Simulation summary

LAK on r2SCAN geometries predicts that an In atom (bonded to 5 O; 3.01 Å from the defect) at interstitial H (charge -1; as a hydroxyl; nearest metals In at 2.6 Å, In at 2.7 Å, In at 3.0 Å, In at 3.0 Å and In at 3.1 Å) in amorphous In-Ga-Zn-O (In:Ga:Zn = 3:1:2) (remark: such values missed their lab check, which had only other elements; a learned potential made the glass; the structure isn't a minimum in HSE06; it may ionize in a larger cell; metals trap two of the electrons, and in HSE06 such forms are almost never as stable as charge +1; includes a lasting rearrangement of the glass) has a QCC C_Q for In-115 of 175 MHz.
HSE06 on r2SCAN geometries predicts that In interstitial in a-Al$_2$O$_3$ (q = +2 e, Fermi level in mid-gap, arithmetic mean over the global-minimum sites of the cells) (remark: not checked against measurements; a learned potential made the glass) has a solution energy relative to a free In atom of -0.27 eV.
r²SCAN predicts that a Zn atom (bonded to 4 O; 2.81 Å from the defect) at an O vacancy (charge +2; the missing O was bonded to 2 In and 1 Zn; nearest metals Zn at 2.4 Å, Zn at 2.8 Å, In at 2.9 Å, Ga at 3.9 Å and Zn at 4.0 Å) in low-density a-InGaZnO$_4$ (ρ = 4.75 g/cm³) (remark: not checked against measurements; a learned potential made the glass; includes a lasting rearrangement of the glass; without the cell's charged background, about 0.2 eV higher per unit of positive charge; with the core hole its sign may differ) has a Zn 1s XPS binding energy shift (initial-state approximation) referenced to the mean of all Zn sites in the defect-free film of 0.36 eV and a Zn 1s binding energy shift in the initial-state approximation, relative to the same atom without the defect of -0.29 eV.
B2GP-PLYP-D3(BJ)//ωB97X-D3(BJ) gives the gas-phase dissociative ionization e⁻ + GeMe(OH) → GeMe + OH⁺ + 2 e⁻ (remark: not checked against measurements) a thermochemical threshold at 0 K of 17.33 eV.
r2SCAN with HSE06 band edges gives a Nb$_{\mathrm{Hf}}$ center in HfO$_2$ [P4$_2$/nmc, No. 137] (remark: this method missed its lab check on levels) an E$_{ZPL}$ (hole capture, initial charge 0) of 4.13 eV, a structural relaxation energy after a defect of charge 0 captures a hole of 1.05 eV, a mean phonon energy ħω for hole capture at q = 0 of 67 meV, a Huang–Rhys factor S (lower bound, hole capture, q = 0) of 15.6, a classical hole capture barrier (q = 0) of 2.27 eV and a FWHM at room temperature of the luminescence from hole capture by a centre of charge 0 of 0.67 eV.
rev-vdW-DF2 predicts that solid Ir(C5Me5)(cod) (molecular crystal, space group P21/c, 4 formula units per primitive cell, hypothetical packing copied from the Co analogue) (remark: this method missed its lab check on differences between like compounds; this functional's sublimation energies depend on the pseudopotentials) has an E$_{sub}$ (no ZPE or thermal corrections) of 112.6 kJ mol⁻¹, a ΔH$_{sub}$(298 K) estimated as ΔE$_{static}$ − 2RT of 107.7 kJ mol⁻¹, a negative of the intermolecular contribution to the lattice energy (−U$_{inter}$) of 115.1 kJ mol⁻¹ and a ΔE$_{intra}$ (crystal conformation → relaxed gas-phase conformation) of -2.5 kJ mol⁻¹.
r2SCAN ΔSCF on HSE06 geometries gives a Si atom (bonded to 4 C at 1.88 to 1.98 Å; 0.7 Å into the 4H-SiC from the interface at the Si face (0001) of 4H-SiC) in a stack of SiO$_2$/4H-SiC stack with (0001) and (000-1) interfaces (model 4) (remark: atoms' shifts narrowly missed their lab check; one small model of the interface; the frozen core made Si's shifts 12% too large in test molecules) a core-level shift (CLS) of Si 2p from its mean binding energy at interior sites of the 4H-SiC of 0.03 eV.
r2SCAN-D4//ωB97X-D3(BJ) gives the Mn(CO)3⁻ + CO⁺ ion-pair channel of gas-phase Mn(CO)4 under electron impact (remark: not checked against measurements; the double hybrid and the other functionals disagree; a ground state's spin is unsure) a thermochemical threshold at 0 K of 13.83 eV.
r2SCAN+rVV10 gives an unsupported 8-cation-layer (101) slab cleaved from ferroelectric o-Hf$_{0.5}$Zr$_{0.5}$O$_2$ (Pca21) (polar axis c, Hf and Zr in alternate planes, at -3% biaxial strain, with 1 × (OH⁻ added on the positive face and H⁺ added on the negative face) per 35 Å² cell) (remark: not checked against measurements; rough, as the bare film leaves this phase) an E$_{ads}$ per charge pair put on the faces of the bare film by taking up H$_2$O (negative if favourable) of -3.275 eV.
r²SCAN predicts that Cl_O in a-Ga$_2$O$_3$ (O site, originally CN = 3 with r(O–Ga) = 1.83, 1.91, 1.92 Å) (remark: a learned potential made the glass; not checked against measurements; one site in one model; the ion has left its site, so it's more like an interstitial near a neutral vacancy) has a transition level (-/+) below E$_c$ of -0.34 eV.
transition-state theory on r2SCAN+rVV10 predicts that a single Mo adatom at a close-packed step, with Ag in every second site of its edge, of Mo(110) (remark: this method missed its lab check on barriers; the adatom is metastable, as it's lower once it enters or rearranges the surface; the slab's magnetism may be an artefact; the added element's arrangement is assumed) has a rate constant k(25 °C) per path for hops along the step's lower edge of 0.022 s⁻¹, a rate constant k(100 °C) per path for hops along the step's lower edge of 14 s⁻¹, a rate constant k(250 °C) per path for hops along the step's lower edge of 22000 s⁻¹ and a rate constant k(400 °C) per path for hops along the step's lower edge of 1.3e+06 s⁻¹.
rev-vdW-DF2 predicts that the decomposition AlClF* → AlCl* + F* over Al-terminated γ-TiAl(110) (remark: this method missed its lab check) has an E$_a$ from the adsorbed reactant of 0.56 eV.
LDA predicts that monoclinic (P21/c) ZrO2 with Ca on 3.12% of the cation sites and compensating vacancies on 1.56% of the O sites (clamped to the polar phase's (001) plane at +2% biaxial strain, in its own lowest orientation, one quasi-random Zr31CaO63 cell) (remark: not checked against measurements) has a calculated E$_g$ (counting any defect levels) of 3.61 eV.
HSE06 on r2SCAN geometries gives an O atom (bonded to 2 In and 1 Zn; 3.91 Å from the defect) at an O vacancy holding one H (charge +1; as H on metal; the missing O was bonded to 1 In and 3 Zn; nearest metals Zn at 2.0 Å, Zn at 2.1 Å, Zn at 2.4 Å, In at 2.5 Å and In at 3.0 Å) in amorphous In-Ga-Zn-O (In:Ga:Zn = 3:1:1) (remark: such values missed their lab check; a learned potential made the glass) a ¹⁷O quadrupolar coupling constant C_Q of 5.12 MHz.
rev-vdW-DF2 gives the Langmuir–Hinshelwood reaction between SiH$_4$* and I* giving SiH$_3$* and HI* on Si-terminated TiSi(210) (axis convention b < c < a) (remark: not checked against measurements) a reaction energy for separately adsorbed reactants and products of 1.09 eV.
r2SCAN ΔSCF on r2SCAN+rVV10 geometries predicts that a Cl atom (in Cl3Hf; bonded to Hf; one of 3 alike) of the adsorbed product of the step O-H* + HfCl4 → O-HfCl3* + HCl on (111) facet of In$_2$O$_3$ in the bixbyite structure, hydroxylated to 3.4 bridging OH per nm² (adsorbed at a surface density of 0.56 × 10¹⁴ per cm²) (remark: its lab check passed, but had no case like this; the product may have lower forms) has a Cl 2p3/2 core-level binding energy (CLBE, from the surface's pre-adsorption vacuum level, aligned to one measured peak) of 203.11 eV.